Crystal & Symmetry & Case & Functional & Remark & Result \\
\hline
FeCo2Ni2 & I4mm & Au substituting for Ni (next to 4 Fe and 8 Ni), 10% Au & r2SCAN+rVV10 & - & density of electronic states g(E) within roughly 0.4 eV on either side of the Fermi level 0.812 states/eV per atom; spin polarization near the Fermi level -65.65 %; net spin magnetisation per cell 38.42 Bohr magnetons; largest local spin magnetic moment μ_spin 2.951 Bohr magnetons \\
TaSn3S8 & P2/m & Cl substituting for S (site 1 of 4), 1 in 16 & HSE06+D3(BJ) & - & density of electronic states g(E) within roughly 0.4 eV on either side of the Fermi level 0.231 states/eV per atom \\
monoclinic Cu4Ag8La & C2/m & platinum on the silver site (Pt_Ag) (14-fold site), 1 in 16 & vdW-DF-C09 & - & density of electronic states g(E) within roughly 0.4 eV on either side of the Fermi level 0.343 states/eV per atom \\
Hf2Sn2S5Te3 & Cm & neutral Te vacancy (4-fold site), 36-atom cell & HSE12s & doubtful: the average over energy may be far from the value at the Fermi level itself, and can even change the other way & density of electronic states g(E) within roughly 0.4 eV on either side of the Fermi level 0.080 states/eV per atom \\